DFT results

r²SCAN predicts that Sc4BiP2 (Cmcm, orthorhombic) has a DOS at the Fermi level of 0.60 per eV per atom.

r²SCAN+rVV10 predicts that 1T-TaSe2 has a DOS at the Fermi level of 0.53 per eV per atom.

r²SCAN predicts that RhGa6 (C2/c, monoclinic) has a DOS at the Fermi level of 0.32 per eV per atom.

r²SCAN gives Zr3MnB7 (Cmcm) a DOS at the Fermi level of 0.21 per eV per atom.

r²SCAN predicts that UCuSn (P6_3/mmc, hexagonal) has a DOS at the Fermi level of 0.35 per eV per atom.

r²SCAN predicts that Co4InS8 (F-43m, cubic) has a DOS at the Fermi level of 0.84 per eV per atom.

r²SCAN gives VMnRu (I4mm, tetragonal) a DOS at the Fermi level of 0.96 per eV per atom.

r²SCAN gives IrPt7 (Fm-3m, cubic) a DOS at the Fermi level of 1.80 per eV per atom.

r²SCAN predicts that Sc3MnCo8 (R3m, rhombohedral) has a DOS at the Fermi level of 1.06 per eV per atom.

r²SCAN+U gives Y2Fe2O7 (Fd-3m) a DOS at the Fermi level of 0.17 per eV per atom.

r²SCAN predicts that Sc4NiC2 (Cmcm, orthorhombic) has a DOS at the Fermi level of 0.55 per eV per atom.

r²SCAN predicts that CrMnRhSi (F-43m, cubic) has a DOS at the Fermi level of 0.38 per eV per atom.

r²SCAN predicts that Sc2FePdC (P4/mmm, tetragonal) has a DOS at the Fermi level of 0.67 per eV per atom.

r²SCAN gives V12GaSn3 (Pmmm, orthorhombic) a DOS at the Fermi level of 0.65 per eV per atom.

r²SCAN gives Zr4ZnC3 (P6_3/mmc, hexagonal) a DOS at the Fermi level of 0.32 per eV per atom.

r²SCAN gives Zr3CBi (Cmcm) a DOS at the Fermi level of 0.45 per eV per atom.

r²SCAN gives Lu2ReB6 (Pbam) a DOS at the Fermi level of 0.19 per eV per atom.

r²SCAN gives La2MnIr4Ge3 (P-4m2) a DOS at the Fermi level of 0.56 per eV per atom.

r²SCAN gives La2Pt5Cu5 (Pmmm, orthorhombic) a DOS at the Fermi level of 0.41 per eV per atom.

r²SCAN gives MgZr6Bi (Amm2, orthorhombic) a DOS at the Fermi level of 0.92 per eV per atom.

r²SCAN predicts that Ca2Ni7GaP3 (I-4m2) has a DOS at the Fermi level of 0.47 per eV per atom.

r²SCAN predicts that CrFeRh (I4mm, tetragonal) has a DOS at the Fermi level of 0.22 per eV per atom.

r²SCAN+rVV10 predicts that La2MnScSe6 (P2_1/c, monoclinic) has a DOS at the Fermi level of 0.034 per eV per atom.

r²SCAN predicts that YAg8 (I4/mmm, tetragonal) has a DOS at the Fermi level of 0.33 per eV per atom.

r²SCAN gives YNb3Fe8 (P3m1) a DOS at the Fermi level of 0.77 per eV per atom.

r²SCAN predicts that Mg2TiNbN4 (P2/m, monoclinic) has a DOS at the Fermi level of 0.25 per eV per atom.

r²SCAN predicts that BaZn11 (I4_1/amd, tetragonal) has a DOS at the Fermi level of 0.18 per eV per atom.

r²SCAN+rVV10 predicts that BaAuSb (P63/mmc) has a DOS at the Fermi level of 0.030 per eV per atom.

r²SCAN predicts that LiZn5F12 (Cmmm, orthorhombic) has a DOS at the Fermi level of 0.30 per eV per atom.

r²SCAN predicts that TiGaAl4 (Cmc2_1, orthorhombic) has a DOS at the Fermi level of 0.48 per eV per atom.

r²SCAN gives FeAgZn2 (P4/mmm) a DOS at the Fermi level of 0.40 per eV per atom.

r²SCAN predicts that Mg5RhCu (Cmcm) has a DOS at the Fermi level of 0.34 per eV per atom.